Computed values

1. Ag4Zn2Al (space group Cmmm, no. 65): PET-OMat-S (machine-learned potential) enthalpy of formation -0.02 eV per atom
2. CaMgAsN3 (space group P21): PBEsol+D3(BJ) (remark: doubtful: it includes the strain energy of another functional's geometry) enthalpy of formation -0.71 eV per atom
3. Mg2ZnO3 (space group I4/mmm, no. 139), uniaxially strained by -2.4% along [110]: PBE0 computed minimum direct energy gap 5.933 eV
4. SnGe4Si7 (space group P3m1, no. 156): PET-OMat-S (machine-learned potential) lowest optical phonon frequency at Γ (imaginary shown as negative) 38.61 cm-1
5. delta-AuSn (space group P63/mmc, no. 194), (0001) in-plane biaxial strain of +2.4%: r2SCAN meta-GGA density of electronic states g(E) within roughly 0.2 eV on either side of the Fermi level 0.326 states/eV per atom, mean Fermi velocity ⟨v_F⟩ 11.84 10⁵ m/s, average in-plane stress (tensile positive) 3.432 GPa
6. Ta2Ir (space group I4/mmm): DFT (PBEsol) mean atomic volume 16.5 Å³ per atom
7. ZrMoN (space group Pmn21): PET-OMAD-S (machine-learned potential) mean atomic volume 13.5 Å³ per atom
8. CaYPt2 (space group P4/mmm, no. 123), uniaxially strained by -1.5% along [001]: HSE06 hybrid DFT mean atomic volume 21.3 Å³ per atom
9. MgCd4Se3S2 (space group C2): DFT (PBEsol) m_e* 0.11 m_e
10. YIr2GeP (space group I4mm, no. 107): HSE12s computed band-gap energy 0.00 eV
11. Ba2Ga2Al2Se5S3 (space group P1, no. 1): PET-OMat-S (machine-learned potential) K_0 26 GPa
12. MgFe2O3 (space group C2/m): r2SCAN+rVV10 (remark: not the ground state) highest spin moment of any atom 3.488 μB
13. Zn2ScIn3O8 (space group R-3m, no. 166): DFT (PBEsol) (remark: without LO-TO splitting) top zone-centre optical mode 588 cm-1
14. Ta2ZrN3 (space group P-62c, no. 190): DFT (PBEsol) enthalpy of formation -1.46 eV per atom
15. Cu3Au3Ga2 (space group Fmmm, no. 69): MS2 (remark: doubtful: it includes the strain energy of another functional's geometry) ΔH_mix relative to Cu3Ga (Pm-3m) and Au3Ga (Pm-3m) -3.977 meV atom⁻¹
16. BaZn3Ga (space group I4mm): HSEsol K_0 51 GPa
17. TlIn4Br3I2 (space group C2/m): DFT (PBEsol) m_e* 0.23 m_e
18. MgGa2PbN4 (space group Pmm2, no. 25): PBEsol+D3 (remark: doubtful: it includes the strain energy of another functional's geometry) enthalpy of formation -0.45 eV per atom
19. RbCoSe2 (space group I-4m2, no. 119): OFR2 density of electronic states g(E) within roughly 0.2 eV on either side of the Fermi level 0.887 states/eV per atom
20. LuO2 (space group C2/m, no. 12): r2SCAN meta-GGA Hill shear modulus 76.16 GPa, Hill Young's modulus E_H 199.4 GPa, ν_H 0.309, polycrystalline longitudinal sound velocity 5.421 km s⁻¹, transverse sound velocity v_t of the polycrystalline aggregate 2.849 km s⁻¹
21. Au6In (space group P4/mmm, no. 123): DFT (PBEsol) enthalpy of formation 0.01 eV per atom
22. VRu3 (space group Pmm2): DFT (PBEsol) density of electronic states g(E) within roughly 0.2 eV on either side of the Fermi level 1.062 states/eV per atom, mean Fermi velocity ⟨v_F⟩ 3.239 10⁵ m/s, Hill shear modulus 136.8 GPa, Hill Young's modulus E_H 357.3 GPa, orientationally averaged unscreened plasma frequency 5.676 eV, direction-averaged ρλ 6.630 10⁻¹⁶ Ω m²
23. LaY2NO2 (space group P-3m1, no. 164): DFT-LDA enthalpy of formation -2.97 eV per atom
24. InGa2P2As (space group I-4m2, no. 119): r2SCAN meta-GGA m_h* (harmonic average over directions) 0.174 m_e
25. ZrNiCuAl (space group P-6m2, no. 187): DFT (PBEsol) mean atomic volume 14.6 Å³ per atom
26. RuSn2 (space group I4/mcm, no. 140), (100) in-plane biaxial strain of -0.8%: r2SCAN meta-GGA density of electronic states g(E) within roughly 0.2 eV on either side of the Fermi level 0.606 states/eV per atom, energy relative to the unstrained structure 1.983 meV atom⁻¹, average in-plane stress (tensile positive) -2.060 GPa
27. Ga2Al2P3Sb (space group Cmm2, no. 35): PET-OMAD-S (machine-learned potential) transverse sound velocity v_t of the polycrystalline aggregate 3.183 km s⁻¹, Debye temperature derived from elastic moduli 375.3 K
28. CaAgZnSi2 (space group I-4m2): PET-OMat-S (machine-learned potential) (remark: without LO-TO splitting) top zone-centre optical mode 447 cm-1
29. MgAl2Se4 (space group P-42m, no. 111): r2SCAN-L (remark: doubtful) m_h* (harmonic average over directions) 0.952 m_e
30. Mg2SbN (space group R-3m, no. 166), lattice parameters set to Mg2BiN values: HSE12+SOC density of electronic states g(E) within roughly 0.2 eV on either side of the Fermi level 0.093 states/eV per atom
31. Rb2MgCl2Br2 (space group I4/mmm, no. 139): DFT-LDA m_e* 0.36 m_e
32. IrNi2InC (space group P4/mmm, no. 123): PBEsol+DMFT largest persistent d-electron local moment in the paramagnet 0.066 μB, max. instantaneous d moment 1.004 μB, mass enhancement m*/m 1.181